Calculated properties

Compound, Symmetry, System, Functional, Remark, Result
SnPb4Te5, "I4/mmm, no. 139", -, GGA-PBEsol, without LO-TO splitting, maximum zone-center phonon frequency (no LO-TO splitting) 112 cm^-1
Ga5NiU, "P4/mmm, no. 123", "neutral Ga-on-Ni antisite, 28-atom cell, from the pure elements", PET-OMat-S (machine-learned potential), not the ground state, formation energy 1.71 eV
Al2Cu4Ni(11-20) slab, "R3m, no. 160", 4.0 Å film, LDA, doubtful: it includes the strain energy of another functional's geometry, specific surface energy 2.18 J/m2
SnZrSe4, "P2_1/m, no. 11", -, HSE06+D3, -, theoretical minimum direct band gap 1.618 eV